Computed values

## CaNiPN [P4/nmm, no. 129]
hybrid DFT (HSE06) results
remark: doubtful: it includes the strain energy of another functional's geometry
ΔE$_f$: -0.97 eV atom⁻¹

## Hf2FeCu [P4/mmm], (110) surface, 8.8 Å film
DFT (r2SCAN) results
remark: doubtful
work function φ: 4.13 eV

## HfZr$_2$ [P6/mmm, no. 191], (10$\bar{1}$0) slab, 4.3 Å thick film
r2SCAN+D3(BJ)-ATM results
surface energy γ: 2.22 J m-2

## Sr$_4$ZnCdO$_6$ [C2/m, no. 12]
hybrid DFT (HSE06) results
remark: doubtful: it includes the strain energy of another functional's geometry
formation energy referenced to the Immm phases of Sr$_2$ZnO$_3$ and Sr$_2$CdO$_3$: -2.389 meV atom⁻¹

## Ca2BiF [P4/nmm], (100) surface, 11.6 Å film
r2SCAN+D3(BJ)-ATM+SOC results
surface energy γ: 0.77 J m-2

## Ti$_6$Al$_2$N [P$\bar{3}$m1, no. 164], germanium substituting for aluminum ($\mathrm{Ge_{Al}}$), 1-in-6 replacement
optB88-vdW results
remark: doubtful: it includes the strain energy of another functional's geometry
ΔE$_{sub}$: -0.51 eV

## NbW$_4$Mo$_5$ [P4/mmm, no. 123], (1 0 1) slab, 9.3 Å thick film
DFT (r2SCAN) results
work function φ: 3.84 eV

## SnGe$_2$STe$_2$ [Pm, no. 6], arsenic substituting for sulfur ($\mathrm{As_{S}}$) (next to 4 Ge and 2 Sn), 1-in-4 replacement
hybrid DFT (HSE06) results
remark: doubtful: the cells may differ in a second way, such as a distortion that only some of them made, so their differences needn't come from the stated change
calculated largest eigenvalue gap in the neighborhood of the Fermi level: 0.462 eV

## ErCuAl [P-62m], (10-10) surface, 6.0 Å film
SevenNet-0 (machine-learned potential) results
surface energy γ: 1.24 J m-2

## SrAu$_2$ZnGa [I$\bar{4}$m2, no. 119], indium substituting for gallium ($\mathrm{In_{Ga}}$), 1-in-5 replacement
WC results
remark: doubtful: it includes the strain energy of another functional's geometry
ΔE$_{sub}$: 0.17 eV

## Ti$_2$VC$_2$ [C2/m, no. 12], neutral vanadium on the titanium site (4-fold site), simulation box of 30 atoms
DFT (r2SCAN) results
D(E) averaged from about 0.4 eV below to about 0.4 eV above E$_F$: 0.541 states/eV per atom

## ZrNi5Al4 [P4/mmm], neutral Ni vacancy (site 2 of 3), 40-atom cell, from the pure elements
DFT (r2SCAN) results
formation energy: 1.64 eV

## zincblende SiGe [F$\bar{4}$3m, no. 216], niobium substituting for silicon ($\mathrm{Nb_{Si}}$), 1-in-27 replacement
r2SCAN+rVV10 results
net magnetic moment of the simulation cell (spin only): 1 μB
maximum local spin moment: 0.676 μB

## Cd4HgS4Se [P1], As substituting for S (site 4 of 4), 1 in 12
r2SCAN+D3(BJ) results
ΔE$_{sub}$: 2.09 eV

## YSc$_4$In$_3$N$_8$ [C2/m, no. 12], neutral vacant nitrogen site ($\mathrm{Va_{N}}$) (next to 1 In and 5 Sc), simulation box of 32 atoms
hybrid DFT (HSE06) results
calculated largest eigenvalue gap in the neighborhood of the Fermi level: 1.435 eV
calculated electronic gap between occupied and empty levels: 0.000 eV

## PdSeO$_3$ [C2/m, no. 12], 2D form, 3-layer
rVV10 results
calculated lowest direct bandgap: 0.551 eV